Crystal	Symmetry	System	Functional	Result
TiNbMoZn	P4mm	(110) surface, 4.6 Å film	r²SCAN	mean nearest-neighbour distance 2.565 angstrom; distance between the top and bottom atomic planes of the slab 2.441 angstrom; closest atom–atom distance 2.509 angstrom
(0001)-oriented Al4Co2Ir surface	R-3m, #166	6.5 Å thick layer	r²SCAN	mean nearest-neighbour distance 2.449 angstrom; distance between the top and bottom atomic planes of the slab 4.970 angstrom; closest atom–atom distance 2.421 angstrom
(10-10)-oriented AlAs3In2 surface	P63mc, #186	10.9 Å thick layer	HSE06	mean nearest-neighbour distance 2.533 angstrom; distance between the top and bottom atomic planes of the slab 9.332 angstrom; closest atom–atom distance 2.364 angstrom
Cs4O4Pt	-	(010)-oriented film, ca. 13 Å thick, in the ordered crystal's own setting, outermost O sites occupied by Se	PBEsol	mean nearest-neighbour distance 2.396 angstrom; separation of the outermost nuclei along the surface normal 14.00 angstrom; d_NN between a substituted site and the rest of the film 2.488 angstrom
(10-10)-oriented CaCdPb surface	P-62m, #189	13.3 Å thick layer	r²SCAN	mean nearest-neighbour distance 3.077 angstrom; distance between the top and bottom atomic planes of the slab 12.16 angstrom; closest atom–atom distance 2.936 angstrom
(001)-oriented BiCuS3Sr surface	P21/m, #11	8.4 Å thick layer	r²SCAN	mean nearest-neighbour distance 2.563 angstrom; distance between the top and bottom atomic planes of the slab 6.004 angstrom; closest atom–atom distance 2.296 angstrom
(110)-oriented Ru2WZn surface	P4/mmm, #123	6.5 Å thick layer	r²SCAN	mean nearest-neighbour distance 2.576 angstrom; distance between the top and bottom atomic planes of the slab 4.905 angstrom; closest atom–atom distance 2.541 angstrom
(10-10)-oriented CuGaU surface	P63/mmc, #194	7.9 Å thick layer	PBEsol	mean nearest-neighbour distance 2.593 angstrom; distance between the top and bottom atomic planes of the slab 6.600 angstrom; closest atom–atom distance 2.512 angstrom
Ti3FeIr2	P4/mmm	(110) surface, 10.3 Å film	r²SCAN	mean nearest-neighbour distance 2.557 angstrom; distance between the top and bottom atomic planes of the slab 8.674 angstrom; closest atom–atom distance 2.341 angstrom
Cl6Cs2MnTl	-	(110)-oriented film, ca. 8 Å thick, in the ordered crystal's own setting, outermost Cl sites occupied by Br	PBEsol	mean nearest-neighbour distance 2.666 angstrom; separation of the outermost nuclei along the surface normal 6.835 angstrom; d_NN between a substituted site and the rest of the film 2.454 angstrom
BaCuSe2	-	(001)-oriented film, ca. 9 Å thick, in the ordered crystal's own setting, outermost Se sites occupied by Te	PBEsol	mean nearest-neighbour distance 2.747 angstrom; separation of the outermost nuclei along the surface normal 7.272 angstrom; d_NN between a substituted site and the rest of the film 2.551 angstrom
Mn2Pt5Zn	-	(100) film, about 8 Å thick ({110} on the underlying cubic axes), with Fe for the outermost Mn	PBEsol	mean nearest-neighbour distance 2.556 angstrom; separation of the outermost nuclei along the surface normal 7.246 angstrom; d_NN between a substituted site and the rest of the film 2.495 angstrom
Nb2Pd	I4/mcm	(101) surface, 6.0 Å film	r²SCAN	mean nearest-neighbour distance 2.587 angstrom; distance between the top and bottom atomic planes of the slab 4.485 angstrom; closest atom–atom distance 2.556 angstrom
(10-10)-oriented NbNiP2 surface	P63/mmc, #194	11.6 Å thick layer	r²SCAN	mean nearest-neighbour distance 2.308 angstrom; distance between the top and bottom atomic planes of the slab 10.58 angstrom; closest atom–atom distance 2.195 angstrom
(11-20)-oriented Ca2Ga2Mg2Sr surface	R-3m, #166	9.7 Å thick layer	r²SCAN	mean nearest-neighbour distance 2.941 angstrom; distance between the top and bottom atomic planes of the slab 8.010 angstrom; closest atom–atom distance 2.708 angstrom
MgZrZn2	-	(110) film, about 9 Å thick, with Ag for the outermost Mg	PBEsol	mean nearest-neighbour distance 2.742 angstrom; separation of the outermost nuclei along the surface normal 6.510 angstrom; d_NN between a substituted site and the rest of the film 2.677 angstrom